Computed values

Zr2AgCd (P4/mmm), at the lattice parameters of Zr2AgZn
functional: r²SCAN+SOC
mean Fermi velocity ⟨vF⟩: 3.623 10⁵ m/s

V2MoFe (Fm-3m), at the lattice parameters of V2CrFe
functional: WC
remark: doubtful
mean Fermi velocity ⟨vF⟩: 2.715 10⁵ m/s

Ag2AuIn (R3m), on the lattice of Ag2ZnIn
functional: DFT-HSE06
remark: doubtful
mean Fermi velocity ⟨vF⟩: 12.36 10⁵ m/s

TiTaWAl (F-43m)
functional: DFT-PBEsol
mean Fermi velocity ⟨vF⟩: 1.995 10⁵ m/s
GH: 61.59 GPa
VRH Young's modulus: 166.9 GPa
elastic modulus C11: 234.3 GPa
elastic modulus C12: 169.9 GPa
elastic modulus C44: 94.95 GPa

Ti (P6/mmm)
functional: DFT (LDA)
mean Fermi velocity ⟨vF⟩: 2.438 10⁵ m/s

V2MoCu (Fm-3m)
functional: vdW-DF2
remark: doubtful
mean Fermi velocity ⟨vF⟩: 2.170 10⁵ m/s

InAlSn2 (P4/mmm)
functional: DFT-PBEsol
remark: doubtful
mean Fermi velocity ⟨vF⟩: 10.69 10⁵ m/s

W2RuAg (Cmmm)
functional: SOGGA11
remark: doubtful
mean Fermi velocity ⟨vF⟩: 4.431 10⁵ m/s

In2AuAg (Fm-3m)
functional: r²SCAN+SOC
remark: doubtful
mean Fermi velocity ⟨vF⟩: 11.91 10⁵ m/s

LuAlSn (P-6m2)
functional: DFT-PBEsol
remark: doubtful
mean Fermi velocity ⟨vF⟩: 6.055 10⁵ m/s

Sc2TeS (R3m), +2% (11-20) biaxial strain, out-of-plane dimension fixed
functional: BEEF-vdW
mean Fermi velocity ⟨vF⟩: 2.517 10⁵ m/s
strain energy Es: 9.270 meV atom⁻¹
average in-plane stress (tensile positive): 3.419 GPa

CaSn2Bi (P4/mmm)
functional: LAK
remark: doubtful
mean Fermi velocity ⟨vF⟩: 7.746 10⁵ m/s

PdNiAuIn (Pmmm), -3% (001) biaxial strain, out-of-plane dimension fixed
functional: AM05
remark: doubtful
mean Fermi velocity ⟨vF⟩: 4.383 10⁵ m/s

CaZrCu2 (P4/mmm), at the lattice parameters of CaZrIr2
functional: r²SCAN+rVV10
remark: doubtful
mean Fermi velocity ⟨vF⟩: 3.402 10⁵ m/s

CV2 (P-3m1), under uniaxial strain of -1.2% in the [11-20] direction
functional: DFT-HSE06
remark: doubtful
mean Fermi velocity ⟨vF⟩: 2.974 10⁵ m/s

Pt3Cd (Pm-3m)
functional: SG4
remark: doubtful
mean Fermi velocity ⟨vF⟩: 3.961 10⁵ m/s